Q: What does B3LYP-D4/C-PCM with no outer waters give for [MnF4(H2O)2]⁻ in aqueous solution (octahedral, quintet)?
A: The maximum harmonic frequency ω_max is 3835 1/cm.

Q: What does B3LYP-D4/C-PCM with no outer waters give for [Ni(C3H3NS)(H2O)5]²⁺(aq) (octahedral, triplet, ligand bound by 1 ring N; ligand, in any protonation state: thiazole)?
A: The maximum harmonic frequency ω_max is 3824 1/cm.

Q: What does B3LYP-D4/C-PCM with no outer waters give for the aqueous [Al(C6H16NO3)(OH)(H2O)4]³⁺ ion (octahedral, singlet, ligand bound by 1 alcohol OH, protonated at alcohol O ×2, amine N and coordinated alcohol O; ligand, in any protonation state: triethanolamine)?
A: The maximum harmonic frequency ω_max is 3847 1/cm.

Q: What does B3LYP-D4/C-PCM with no outer waters give for [SbCl3(OH)2]2− in water (distorted square pyramidal, singlet)?
A: The maximum harmonic frequency ω_max is 3752 1/cm.

Task: estimate the B3LYP-D4/C-PCM with no outer waters result for aqueous [Ta(C3H6NO3)(OH)4] (octahedral, singlet, ligand bound by 1 alcohol O and 1 carboxyl O, protonated at amine N; ligand, in any protonation state: L-serinate).
Answer: maximum harmonic frequency ω_max 3827 1/cm

Q: What does B3LYP-D4/C-PCM with no outer waters give for aqueous [WO(O2)2(H2O)2] (distorted pentagonal bipyramidal, singlet, ligand bound by 4 O; ligand, in any protonation state: peroxide)?
A: The maximum harmonic frequency ω_max is 3823 1/cm.

Q: What does B3LYP-D4/C-PCM with no outer waters give for [Bi(C2H3N3)(OH)(H2O)4]²⁺(aq) (pentagonal pyramidal, singlet, ligand bound by 1 ring N, protonated at ring N; ligand, in any protonation state: 1,2,4-triazole)?
A: The maximum harmonic frequency ω_max is 3820 1/cm.

Q: What does B3LYP-D4/C-PCM with no outer waters give for [Fe(C6H4O2)(H2O)4] in aqueous solution (octahedral, quintet, ligand bound by 2 phenolic O; ligand, in any protonation state: catecholate)?
A: The maximum harmonic frequency ω_max is 3835 1/cm.

Q: What does B3LYP-D4/C-PCM with no outer waters give for aqueous [TiO(C3H4O4)(H2O)4]²⁺ (distorted octahedral, singlet, ligand bound by 1 carboxyl O, protonated at carboxyl O ×2; ligand, in any protonation state: malonate)?
A: The maximum harmonic frequency ω_max is 3809 1/cm.

Task: estimate the B3LYP-D4/C-PCM with no outer waters result for [Ge(C2H2O3)(OH)2(H2O)] in aqueous solution (trigonal bipyramidal, singlet, ligand bound by 1 alcohol O and 1 carboxyl O; ligand, in any protonation state: glycolate).
Answer: maximum harmonic frequency ω_max 3789 1/cm

Task: estimate the B3LYP-D4/C-PCM with no outer waters result for aqueous [Ti(H3SiO4)(OH)3(H2O)2] (distorted octahedral, singlet, ligand bound by 1 O, protonated at O ×3; ligand, in any protonation state: silicate).
Answer: maximum harmonic frequency ω_max 3829 1/cm

Q: What does B3LYP-D4/C-PCM with no outer waters give for [WOF(OH)2(H2O)2] in aqueous solution (distorted octahedral, doublet)?
A: The maximum harmonic frequency ω_max is 3826 1/cm.

Q: What does B3LYP-D4/C-PCM with no outer waters give for [Sb(C2H4NO2)(OH)3]⁻ in aqueous solution (seesaw, singlet, ligand bound by 1 amine N; ligand, in any protonation state: glycinate)?
A: The maximum harmonic frequency ω_max is 3782 1/cm.

Task: estimate the B3LYP-D4/C-PCM with no outer waters result for [Zr(CO3)(OH)2(H2O)3] in aqueous solution (pentagonal bipyramidal, singlet, ligand bound by 2 O; ligand, in any protonation state: carbonate).
Answer: maximum harmonic frequency ω_max 3830 1/cm

Q: What does B3LYP-D4/C-PCM with no outer waters give for aqueous [YF2(OH)(H2O)4] (capped octahedral, singlet)?
A: The maximum harmonic frequency ω_max is 3841 1/cm.

Task: estimate the B3LYP-D4/C-PCM with no outer waters result for aqueous [Sb(H2SiO4)(OH)2(H2O)]⁻ (seesaw, singlet, ligand bound by 1 O, protonated at O ×2; ligand, in any protonation state: silicate).
Answer: maximum harmonic frequency ω_max 3819 1/cm

Q: What does B3LYP-D4/C-PCM with no outer waters give for [SnF3(OH)]2− in water (seesaw, singlet)?
A: The maximum harmonic frequency ω_max is 3775 1/cm.

Task: estimate the B3LYP-D4/C-PCM with no outer waters result for [Au(CH2N5)(H2O)] in aqueous solution (linear, singlet, ligand bound by 1 ring N; ligand, in any protonation state: 5-aminotetrazolate).
Answer: maximum harmonic frequency ω_max 3780 1/cm

Task: estimate the B3LYP-D4/C-PCM with no outer waters result for aqueous [RuBr(H2O)5]²⁺ (octahedral, doublet).
Answer: maximum harmonic frequency ω_max 3782 1/cm

Q: What does B3LYP-D4/C-PCM with no outer waters give for [Pt(OH)2(H2O)4]²⁺(aq) (octahedral, singlet)?
A: The maximum harmonic frequency ω_max is 3746 1/cm.

Q: What does B3LYP-D4/C-PCM with no outer waters give for C3H10N2 in aqueous solution (singlet; ligand, in any protonation state: 1,3-diaminopropane)?
A: The maximum harmonic frequency ω_max is 3552 1/cm.

Task: estimate the B3LYP-D4/C-PCM with no outer waters result for [Ga(C2H6O7P2)(OH)(H2O)3] in aqueous solution (octahedral, singlet, ligand bound by 2 phosphoryl O, protonated at alcohol O and phosphoryl O ×2; ligand, in any protonation state: 1-hydroxyethane-1,1-diphosphonate).
Answer: maximum harmonic frequency ω_max 3808 1/cm

Q: What does B3LYP-D4/C-PCM with no outer waters give for aqueous C4H2O4²⁻ (singlet; ligand, in any protonation state: maleate)?
A: The maximum harmonic frequency ω_max is 3168 1/cm.

Q: What does B3LYP-D4/C-PCM with no outer waters give for [TiO(NH3)(H2O)4]²⁺(aq) (octahedral, singlet)?
A: The maximum harmonic frequency ω_max is 3830 1/cm.